Calculated properties

Crystal & Symmetry & Functional & Lowest Γ-point phonon frequency excluding acoustic modes (imaginary reported as negative) [cm⁻¹] \\
\hline
tetragonal NbPS$_2$Sr & P4/mmm, no. 123 & SevenNet-l3i5 (machine-learned potential) & 14.76 \\
CoRu6 & R-3m & MACE-MPA-0 (machine-learned potential) & 66.93 \\
cubic AgF$_6$KNaRb & F$\bar{4}$3m, no. 216 & SevenNet-0 (machine-learned potential) & -63.52 \\
tetragonal CdLi$_2$SiTe$_4$ & I$\bar{4}$2m, no. 121 & PBEsol+D3(BJ) & 35.64 \\
monoclinic ordered PbSr$_{0.5}$Ca$_{0.5}$Se$_2$ & P2/m, no. 10 & PET-MAD-S 1.6 (machine-learned potential) & 41.67 \\
TiSiO4 & F-43m & SevenNet-l3i5 (machine-learned potential) & 30.31 \\
hexagonal Ge$_6$Ru$_6$Ti & P6/mmm, no. 191 & PET-OMat-S (machine-learned potential) & -159.9 \\
Au4In3Sn3 & P2/c & PET-OMat-S (machine-learned potential) & 16.83 \\